[r2SCAN meta-GGA] amorphous InGaZnO4 (cooled at 270 K/ps), O atom (bonded to 1 In and 2 Ga; 3.28 Å from the defect) at an O vacancy (charge 0; the missing O was bonded to 2 In and 1 Ga; nearest metals Ga at 1.7 Å, In at 2.0 Å, In at 2.5 Å, Zn at 2.9 Å and In at 3.0 Å) (remark: not checked against measurements; a learned potential made the glass; with the core hole its sign may differ): initial-state contribution to the O 1s binding energy shift from the average over O atoms in the defect-free film = 0.21 eV, initial-state contribution to the O 1s binding energy shift, referenced to the same atom with no defect present = -0.07 eV